Simulation summary

Task: estimate the r2SCAN+rVV10 on rescaled rev-vdW-DF2 geometries result for H/Mo(110) (1.8 H atoms/nm², most stable site) (remark: the same calculation in rev-vdW-DF2 missed its lab check on pure metals).
Answer: dissociative adsorption energy of gaseous H2 per H atom (negative for exothermic adsorption) -0.81 eV